Cr2 Mn1 O6 (P42/mnm), (001) face; r2SCAN; surface energy 1.28 J/m2
Co3 Ge2 Mn3 Te4 (P-6m2); PBEsol; formation energy -0.14 eV/atom
ordered Ca3Al2Sb3.5As0.5 (Pm); r2SCAN; density 4.11 g/cm³; energy above competing phases 3 meV/atom; cohesive energy 3.53 eV/atom
Ba1 Li2 Sn2 Te4 (R-3m); r2SCAN+rVV10; static dielectric constant 43.4
Hg2W3MoSe6S2 (P-3m1), temperature: 600, bands: hse06; Boltzmann transport at a constant relaxation time (r2SCAN's bands fitted to HSE06's, with spin-orbit coupling); Seebeck coefficient without doping at 600 K -115 μV/K
Li2 O2 (P42/mnm); r2SCAN; net magnetic moment 0.00 μB/atom
TiSnS4 (P-3m1); r2SCAN+rVV10; net magnetic moment 0.00 μB/atom
ordered BeGe0.4Si0.6N2 (P-4m2); HSE06; net magnetic moment 0.00 μB/atom
Ca1 Cl6 Cs2 Ge1 (Fm-3m), gap: G0W0; the Bethe-Salpeter equation (on r2SCAN's bands, from G0W0's gap); calculated photon energy of the first bright exciton (counted from G0W0's gap) 5.26 eV
Y2S3 (C2/m); r2SCAN; shear modulus 27 GPa; Young's modulus 70 GPa
Ga2 Se2 Si3 (P-3m1), (10-12) face; r2SCAN+rVV10; surface energy 1.12 J/m2
Mg3 S4 V1 (P4/mmm); r2SCAN+rVV10; formation energy -1.57 eV/atom